Simulation summary

Q: What does DFT-PBEsol give for MnFeCo2Ni4 in #25 (uniaxial ε_[001] = +3.6%, ε_⊥ = 0)?
A: The net magnetic moment μ is 1.42 μB/atom.

Task: estimate the GFN1-xTB (tight binding) result for HfSi5C6 in #156.
Answer: calculated band-gap energy 1.24 eV

Q: What does HSE06@PBE give for In3GaAl2N6 in #156 ((10-10) plane strained biaxially by +0.5%)?
A: The calculated minimum direct energy gap is 1.173 eV.

Q: What does BLYP give for Ag2GaFeTe4 in #82?
A: The N(E) within ~0.2 eV of E_F is 0.604 states/eV per atom, the electron spin polarization in an energy window around E_F is -9.60 % and the max. atomic spin moment m_s is 2.976 μB.

Q: What does MACE-MPA-0 (machine-learned potential) give for Ti2ZrMoGe4 in #12?
A: The bulk modulus B is 116 GPa.

Q: What does MACE-MPA-0 (machine-learned potential) give for Mn3IrAl3Sn in #187 ((0001) plane strained biaxially by -2.4%)?
A: The E_strain is 11.62 meV atom⁻¹ and the mean biaxial stress (tension positive) is -5.735 GPa.

Task: estimate the Stillinger-Weber (force field) result for CdZn2S2Se in #119 (uniaxial ε_[100] = +2%, ε_⊥ = 0).
Answer: E_strain 3.492 meV atom⁻¹ and uniaxial tensile stress (negative in compression) 2.477 GPa

Task: estimate the rev-vdW-DF2 result for graphite (C) in P63/mmc (+1% biaxial strain in the (0001) plane).
Answer: strain along the (0001) plane normal 0.203 %

Task: estimate the DFT-PBEsol result for TiSi7C8 in #156.
Answer: calculated minimum direct energy gap 1.458 eV

Task: estimate the PW91 result for ordered ZrIn1.5Al1.5 in #115.
Answer: N(E) within ~0.2 eV of E_F 0.522 states/eV per atom

Q: What does DFT-PBEsol give for La3YSc4O12 in Im-3m?
A: The mass density is 5.648 g/cm^3, the average nearest-neighbor distance ⟨d_NN⟩ is 2.170 Å, the unit cell dimension a is 8.020 Å and the Sc-site bond length averaged over the 6 nearest neighbours is 2.005 Å.

Task: estimate the DFT-PBE result for K2Zn3P2Br2 in #46 (+1.5% [001]/[100] shear strain).
Answer: conduction-band effective mass 0.28 mₑ

Q: What does DFT-PBEsol give for ordered InSb0.25As0.75 in #215 ((001) plane strained biaxially by +1%)?
A: The E_strain is 0.845 meV atom⁻¹ and the mean biaxial stress (tension positive) is 0.619 GPa.

Q: What does DFT (LDA) give for SbNbS4 in #187 (remark: without LO-TO splitting)?
A: The highest-frequency Γ mode without LO–TO splitting is 372 cm⁻¹.

Q: What does LDA (VWN) give for La2Ag3Cu3Al4 in Amm2?
A: The N(E) within ~0.4 eV of E_F is 0.457 states/eV per atom.

Task: estimate the revTPSS result for Pb4S2SeTe in #10 (remark: doubtful: the gap is so narrow that the bands may be inverted).
Answer: directionally averaged hole effective mass (harmonic mean) 0.119 mₑ

Task: estimate the DFT (LDA) result for HfTi3O8 in P2/m (-1.5% biaxial strain in the (100) plane).
Answer: directionally averaged hole effective mass (harmonic mean) 3.061 mₑ, E_strain 4.814 meV atom⁻¹ and mean biaxial stress (tension positive) -4.732 GPa

Q: What does GFN1-xTB (tight binding) give for LiAg7 in #225?
A: The isotropic shear modulus μ (Hill approximation) is 21.85 GPa, the polycrystalline Young's modulus (Hill) is 60.84 GPa, the elastic stiffness constant C11 is 112.8 GPa, the elastic stiffness constant C12 is 85.14 GPa, the elastic stiffness constant C44 is 29.72 GPa and the ν_VRH is 0.393.

Q: What does DFT-PBEsol give for Sb4P3I3 in Pm (at 4 GPa)?
A: The volume is 25.7 Å³ per atom.

Task: estimate the r2SCAN+rVV10 result for trigonal Te in P3221.
Answer: lowest zone-center optical phonon frequency (negative if imaginary) 87.89 cm⁻¹

Task: estimate the PET-MAD-S 1.6 (machine-learned potential) result for NiCu8Sb3 in #119 (-0.5% axial strain in the [001] direction).
Answer: volume 14.2 Å³ per atom

Task: estimate the SCAN result for CrNbC2 in #187.
Answer: N(E) within ~0.2 eV of E_F 0.584 states/eV per atom and mean Fermi velocity ⟨v_F⟩ 3.058 10⁵ m/s

Q: What does DFT-PBEsol give for Ti2Si3C5 in #156 (remark: doubtful)?
A: The average high-frequency dielectric constant is 11.77 and the long-wavelength index of refraction (isotropic average) is 3.431.

Task: estimate the DFT-r2SCAN result for Cd4Hg2SSe5 in #156 (-0.5% axial strain in the [0001] direction).
Answer: average Poisson strain 0.159 %